Calculated properties

| compound | symmetry | case | method | remark | net spin magnetization summed over all Ge sites [electrons] | net spin magnetization summed over all O sites [electrons] | net spin magnetization summed over all Y sites [electrons] |
|---|---|---|---|---|---|---|---|
| cubic Y2O3 | Ia-3 | Ge on Y's site next to Ge on Y's site, charge +1, spin 1/2, on the Y site with 6 O at a mean 2.28 Å and the Y site with 6 O at a mean 2.28 Å, about C1 symmetry | DD-PBE0 on HSE06 geometries | this charge is never the stable one | 0.50 | 0.47 | 0.03 |